Simulation summary

compound	symmetry	system	method	remark	E_f [eV]
Zr2Nb2C3	R-3m, No. 166	neutral Zr vacancy, 28-atom cell, from the pure elements	r²SCAN+SOC	-	3.69
Nb3Se5	P1, No. 1	neutral Nb vacancy (site 5 of 6), 48-atom cell, Nb-rich	MACE-MPA-0+D3(BJ) (machine-learned potential)	-	3.28
TiMo3S2Se6	P3m1, No. 156	neutral S vacancy (site 2 of 2), 48-atom cell, from the pure elements	rVV10	-	3.42
double perovskite CaHe2ZrF6	-	neutral Ca vacancy, 40-atom cell, from the pure elements	LDA	doubtful: it includes the strain energy of another functional's geometry	16.17
ScGeSbTe4	P1	neutral Te vacancy (next to 2 Ge and 3 Sb), 28-atom cell, from the pure elements	PBEsol	-	1.32
FrCu3S2	P-3m1, No. 164	neutral interstitial S, 36-atom cell, from the pure elements	HSE06	-	1.29
MgAuSb	I-4m2	neutral Mg vacancy, under -2% of biaxial strain in the (001) plane, 24-atom cell, from the pure elements	r²SCAN+D3(BJ)	doubtful: it includes the strain energy of another functional's geometry	0.90
TiTa3Co8	P-4m2, No. 115	neutral Ta vacancy (next to 12 Co and 4 Ta), 24-atom cell, from the pure elements	PBEsol	-	2.93
Mg2YAg	Cmcm, No. 63	neutral Mg vacancy, 32-atom cell, from the pure elements	PBEsol	-	1.57
Cu9Al4	P-43m	neutral Al vacancy (11-fold site), 52-atom cell, Al-rich	PET-OMat-S (machine-learned potential)	-	1.78
Hf3S4Te2	P3m1, No. 156	neutral Hf vacancy (site 1 of 3), 36-atom cell, from the pure elements	rev-vdW-DF2	doubtful: it includes the strain energy of another functional's geometry	4.67
SrPdAg4	P-6m2, No. 187	neutral interstitial O, 36-atom cell, from the pure elements	HSE06	doubtful: it includes the strain energy of another functional's geometry	-1.78